Computed values

| Formula | Space group | System | Theory | Result |
|---|---|---|---|---|
| Ag1 Cd2 Ga1 Se4 | Cm, No. 8 | +2% biaxial (010) strain at constant perpendicular cell length | DFT-r2SCAN | strain energy per atom 6.740 meV atom⁻¹; ⟨σ∥⟩ (tension positive) 2.090 GPa |
| LaInH6 | R-3m | - | DFT-r2SCAN | E_f -0.05 eV atom⁻¹ |
| Ag8 In3 Sn1 | R3m, No. 160 | - | optPBE-vdW | density of electronic states g(E) within roughly 0.4 eV on either side of the Fermi level 0.379 states/eV per atom |
| CuZrF6 | P-3 | - | r2SCAN+D3(BJ) | density of electronic states g(E) within roughly 0.4 eV on either side of the Fermi level 0.271 states/eV per atom; spin polarisation near the Fermi level -100 %; highest spin moment of any atom 0.764 μB |
| H8 N2 S2 Si4 | C2/c, No. 15 | -3% biaxial (100) strain at constant perpendicular cell length | DFT-HSE06 | calculated electronic band gap 4.29 eV |
| Cs2TiBr4I2 | C2/m | on the lattice of Rb2TiBr4I2 | DFT-HSE06 | calculated min. direct gap 2.337 eV |
| NiPtIn3 | P2/m | - | PBEsol+DMFT | long-time d-shell moment in the paramagnet (maximum over sites) 0.040 μB; instantaneous d-shell moment (maximum over sites) 0.956 μB; mass enhancement m*/m 1.129 |
| Co3CuNi4 | Cm | - | PET-OMat-S (machine-learned potential) | Voigt–Reuss–Hill shear modulus 86.42 GPa; Hill-averaged Young's modulus 225.0 GPa; νH 0.302; longitudinal sound speed in the polycrystalline material 5.807 km/s; transverse elastic wave velocity in the polycrystal 3.094 km/s; Debye temperature (elastic) 463.8 K |
| Br1 Eu1 O1 | R-3m, No. 166 | - | DFT-PBEsol | density of electronic states g(E) within roughly 0.2 eV on either side of the Fermi level 1.953 states/eV per atom; spin polarisation near the Fermi level 100 %; highest spin moment of any atom 6.072 μB |
| Cs3 F6 Sb1 | R3, No. 146 | - | SevenNet-l3i5 (machine-learned potential) | compression modulus 22 GPa |
| C1 Ge13 Si2 | P3m1, No. 156 | -1% biaxial strain parallel to (0001) | DFT-r2SCAN | (0001) out-of-plane strain 0.307 % |
| Al2 Ba2 S9 Sn1 Sr1 | P-3m1, No. 164 | - | DFT-PBEsol | mean atomic volume 22.3 Å3/atom |
| Rb2Sn2PBi | P3m1 | - | DFT-PBEsol | compression modulus 25 GPa |
| B12 Pu1 | Fm-3m, No. 225 | under uniaxial strain of +1% in the [001] direction | MACE-MPA-0 (machine-learned potential) | mean atomic volume 8.1 Å3/atom |
| Al1 Cu1 Hg1 Te3 | Cm, No. 8 | - | DFT-HSE06 | calculated electronic band gap 1.07 eV |
| Na2InBS4 | I-4 | - | PET-OMAD-S (machine-learned potential) | mean atomic volume 21.2 Å3/atom |